Calculated properties

CrFe₂Ru (P4/mmm, No. 123) by r2SCAN meta-GGA -> normalized volume derivative of the magnetic moment, (V/M)(dM/dV) 1.28, bulk modulus 148 GPa
CoRuZnSn (F-43m) by r2SCAN meta-GGA -> normalized volume derivative of the magnetic moment, (V/M)(dM/dV) 2.57, bulk modulus 162 GPa
La2MnAu3Ge4 (P-4m2) by r2SCAN meta-GGA -> normalized volume derivative of the magnetic moment, (V/M)(dM/dV) 0.30, bulk modulus 98.3 GPa
Pd7Pt3 (C2/m) by r2SCAN meta-GGA -> normalized volume derivative of the magnetic moment, (V/M)(dM/dV) 4.31, bulk modulus 204 GPa
filled skutterudite BaFe₄As₁₂ by r2SCAN meta-GGA -> normalized volume derivative of the magnetic moment, (V/M)(dM/dV) 2.42, bulk modulus 112 GPa
Sr₃Cu₂Ga₄ (C2/m, No. 12) by r2SCAN meta-GGA -> normalized volume derivative of the magnetic moment, (V/M)(dM/dV) -3.28, bulk modulus 43.5 GPa
LaMn₂GeSi (I4mm, No. 107) by r2SCAN meta-GGA -> normalized volume derivative of the magnetic moment, (V/M)(dM/dV) 0.60, bulk modulus 82.3 GPa
Hf₂Cr₃Ir (P6₃/mmc, No. 194) by r2SCAN meta-GGA -> normalized volume derivative of the magnetic moment, (V/M)(dM/dV) 3.40, bulk modulus 133 GPa